Within DFT-PBEsol, Sc2GaAl3N6 in Cm is found to have a hole mass (harmonic mean over directions) of 4.143 m_e, a shear modulus (Hill average) of 70.18 GPa, a Young's modulus (Hill average) of 185.6 GPa, a highest zone-centre vibration of the computed cell of 695.0 cm⁻¹, an energy of mixing from GaAlN2 and ScAlN2 in the R3m structure of 15.23 meV/atom and a Poisson's ratio (Hill average) of 0.322.
The (11-20) surface of AgCo in P-6m2 (6.8 Å thick) was studied in DFT-PBE, where its work function equals 4.3 eV.
Within DFT-PBE, the (010) surface of alpha-SSn (4.0 Å thick) is found to have an electron affinity of 3.8 eV. In the lab, SSn (Pnma) shows an electron affinity of 3.65 eV (single crystal, 300 K, XPS and IPES).
The (11-20) surface of h-MgO (5.2 Å thick) was studied in DFT-PBEsol, where its calculated band gap equals 3.0 eV. Experiment gives bulk MgO (Fm-3m) a band gap of 7.7 eV (approximate).
A (100) slab of Si₂TaTi (~7 Å thick, indexed on the ordered crystal's axes, outermost Ti replaced by V) was studied in DFT-PBE, where its net magnetic moment equals 0.1 μB/atom.
A Pbᵢ[0] center in Ag₅O₆PbSn in P312 (26-atom cell, chemical potentials of the pure elements) was studied in DFT (LDA) (remark: doubtful: it includes the strain energy of another functional's geometry), where its formation energy equals 0.5 eV.
B6PN5 in P31m was studied in DFT-PBEsol, where its bulk modulus equals 319 GPa.
The (100) surface of ordered Cs₀.₅K₀.₅HF₂ in I422 (14.8 Å thick) was studied in DFT-PBEsol (remark: doubtful: the cells may differ in a second way, such as a distortion that only some of them made, so their differences needn't come from the stated change), where its shortest distance between two atoms equals 1.096 Å.
LiSbSe₂ in Cm was studied in DFT-PBE, where its volume equals 24 Å³/atom.
Within GFN1-xTB (tight binding), ordered AlAs₀.₅P₀.₅ in P-4m2 is found to have a volume of 21 Å³/atom.
A V_P[0] center (site 6 of 6) in ordered Ta₀.₅Nb₀.₅P in Cm (36-atom simulation cell) was studied in DFT-r2SCAN, where its mean outward shift of the defect site's first shell of neighbours equals 0.017 Å and its largest shift of a host atom equals 0.054 Å.
The (110) surface of IrO₅W in Amm2 (5.5 Å thick) was studied in DFT-r2SCAN (remark: doubtful: it includes the strain energy of another functional's geometry), where its surface energy equals 0.9 J/m2.
ordered V₃Sn₀.₂₅Ge₀.₂₅Si₀.₅ in Fm-3 was studied in DFT-PBE, where its energy of mixing from V6GeSi and V6SnSi in the Pm-3 structure equals -4.548 meV/atom.
The (001) surface of fcc Ti (10.1 Å thick) was studied in DFT-r2SCAN, where its density of states within about 0.2 eV of the Fermi level equals 1.865 states/eV per atom.
Within WC, the (10-11) surface of In2S3 in R-3c (5.5 Å film) is found to have an ionization energy of 6.0 eV.
An isolated sheet of BiSbTe₃ in C2/m (layer number N = 1) was studied in PBE+D3, where its ionization energy equals 5.2 eV.
Within DFT-PBE, a Sb_Ge center in GeO₆Si₂ in C2 (1/4 substitution) is found to have a lattice constant a of 9.063 Å, a lattice constant b of 4.992 Å, a lattice constant c of 5.615 Å, a mean distance from the doped site to its 4 nearest neighbours of 1.986 Å and a change in volume per atom of 3.381 %.
Within MACE-MPA-0 (machine-learned potential), a Pb_Al center in layered α-AlLiO₂ (+1% biaxial strain in the (0001) plane (cubic {111}), 1 in 13 substituted) is found to have a substitution energy of 9.0 eV.
Within DFT-r2SCAN, Al₂GaInN₆Sc₂ in Amm2 (remark: doubtful: it includes the strain energy of another functional's geometry) is found to have an energy of mixing from ScInAlN3 and ScGaAlN3 in the I4mm structure of 16.83 meV/atom.
The (010) surface of ZrPtGe2 in Pmn21 (6.2 Å film) was studied in DFT-PBEsol, where its surface energy equals 1.3 J/m2.
Within PW91, the (100) surface of Li3PS4 in I-42m (5.5 Å film) is found to have an electron affinity of 3.0 eV.
ordered Cd₀.₂Zn₀.₈Te₀.₅S₀.₁Se₀.₄ in Pm was studied in DFT-r2SCAN (remark: doubtful: it includes the strain energy of another functional's geometry), where its energy of mixing from CdZn4S3Se2 and CdZn4Te3Se2 in the Cm structure equals -1.229 meV/atom.
ordered NbW₀.₅Mo₀.₅S₄ in Pmm2 was studied in r2SCAN+D3(BJ), where its density of states within about 0.4 eV of the Fermi level equals 0.398 states/eV per atom.
Within DFT-PBE, the (311) surface of fcc Ru (4.6 Å thick) is found to have a work function of 4.7 eV. In experiments on Ru (hcp, P63/mmc), the work function is 4.71 eV (298 K).
Within DFT (LDA), CsCl-type RuZr (remark: doubtful: it includes the strain energy of another functional's geometry) is found to have a formation energy of -0.6 eV/atom. In the lab, RuZr (Pm-3m) shows a formation enthalpy of -150 kJ/mol (calorimetry).
Within DFT (LDA), Al₁₄GaMg in R-3m is found to have a volume of 16 Å³/atom.
The (11-20) surface of MnTe in P6₃/mmc (4.1 Å thick) was studied in HSEsol (remark: not the ground state), where its largest spin moment on one atom equals 4.463 μB.
Within DFT-PBEsol, the (001) surface of rock-salt NbC in Fm-3m (13.4 Å film) is found to have a density of states within about 0.2 eV of the Fermi level of 0.339 states/eV per atom.
Al₂LaO₆Y in R32 was studied in DFT-PBE (remark: doubtful), where its hole mass (harmonic mean over directions) equals 1.010 m_e.
rock-salt SrTe in Fm-3m was studied in MACE-MPA-0 (machine-learned potential), where its formation energy equals -1.8 eV/atom.
Within DFT-PBEsol, the (100) surface of ordered AlP₀.₈As₀.₂ in Imm2 (5.8 Å thick) is found to have a surface energy of 1.0 J/m2.
The (110) surface of BCoFe in Fmmm (3.5 Å thick) was studied in DFT-PBEsol, where its surface energy equals 3.0 J/m2.